DFT results

[r²SCAN+rVV10 shifted to the HSE06 gap] BaMg2As2 in I4/mmm: static refractive index n(0) = 2.93, electronic contribution to the dielectric constant = 8.57, refractive index at 589 nm = 3.48, Δn (long-wavelength limit) = 0.167, double refraction for 589 nm light = 0.391, photon energy hν at the 1 per micron onset of direct absorption = 2.01 eV
[r²SCAN shifted to the HSE06 gap] Ag2CdGeS4 in I-42m: static refractive index n(0) = 2.47, electronic contribution to the dielectric constant = 6.11, refractive index at 589 nm = 2.70, Δn (long-wavelength limit) = 0.078, double refraction for 589 nm light = 0.256, photon energy hν at the 1 per micron onset of direct absorption = 1.68 eV
[r²SCAN+U shifted to the HSE06 gap] Ca2ScUO6 in P21/c: static refractive index n(0) = 1.99, electronic contribution to the dielectric constant = 3.95, refractive index at 589 nm = 2.03, Δn (long-wavelength limit) = 0.019, double refraction for 589 nm light = 0.020, Abbe number V_d = 37
[r²SCAN+rVV10 shifted to the HSE06 gap] Rb2Li2PaTe4 in C2/m: static refractive index n(0) = 2.24, electronic contribution to the dielectric constant = 5.04, refractive index at 589 nm = 2.38, Δn (long-wavelength limit) = 0.095, double refraction for 589 nm light = 0.125, photon energy hν at the 1 per micron onset of direct absorption = 3.22 eV